Computed values

Crystal & Case & Functional & Remark & Result \\
\hline
(-111) face of monoclinic-phase HfO2 hydroxylated to 2.3 terminal and 2.3 bridging OH nm⁻² with 2.3 coadsorbed H2O nm⁻² & O atom (bonded to H and C; donating an H bond to O) of intact adsorbed acetic acid, surface coverage 0.76 nm⁻² & r2SCAN+rVV10 & at best metastable, as a reacted form is lower & O–H bond length 1.08 angstrom; O–C bond length 1.28 angstrom; H···O distance of the donated hydrogen bond 1.37 angstrom; z − z(top heavy atom of the adsorbate-free surface) 0.9 angstrom \\
oxygen vacancy in amorphous In–Sn–O (In:Sn = 1:1) & EF = E_CBM, μ = ½E(O2) & HSE06 (relaxed in HSE06) & a learned potential made the glass; not checked against measurements; some of its traps are shallow in r2SCAN, and may ionise in a larger cell & standard deviation of the defect formation energy across sites (q = 0) 0.55 eV \\
an extra Ni atom in borosilicate glass with four B to 15 Si & mean over cells' lowest sites & HSE06 on r2SCAN geometries & not checked against measurements; the glass is a bond-switching model & (2+/1+) defect level above the top of the valence band 2.12 eV; (1+/1-) defect level above the top of the valence band 5.13 eV \\
amorphous In-Ga-Zn-O (In:Ga:Zn = 1:2:1) & Ga atom (bonded to 4 O; 3.83 Å from the defect) at an O vacancy (charge +2; the missing O was bonded to 1 In, 1 Ga and 2 Zn; nearest metals Ga at 2.5 Å, In at 2.6 Å, Zn at 2.6 Å, Zn at 3.4 Å and Ga at 3.5 Å) & r2SCAN & such values missed their lab check; a learned potential made the glass; the sign means little, as η is near 1 & ⁷¹Ga C_Q -24.8 MHz; EFG asymmetry parameter η 1 \\